Calculations on Ga₂STe₂ (Imm2) (+1.5% biaxial strain in the (100) plane) with DFT-HSE06 (remark: doubtful: two programs disagree under PBEsol) yield a distance from gallium to the closest atom in its first coordination shell of 2.233 Å and a longest center-to-vertex distance in the Ga coordination polyhedron of 2.233 Å.
With rev-vdW-DF2, we obtain for GaAs₅ (Cc) a distance from gallium to the closest atom in its first coordination shell of 2.459 Å and a longest center-to-vertex distance in the Ga coordination polyhedron of 2.498 Å.
With DFT-r2SCAN, we obtain for Y₃ScGa₂Se₆ (Cm) a distance from gallium to the closest atom in its first coordination shell of 2.864 Å and a longest center-to-vertex distance in the Ga coordination polyhedron of 3.384 Å.
Calculations on CaPdGa (P2₁/c) with DFT-r2SCAN yield a distance from gallium to the closest atom in its first coordination shell of 2.468 Å and a longest center-to-vertex distance in the Ga coordination polyhedron of 2.791 Å.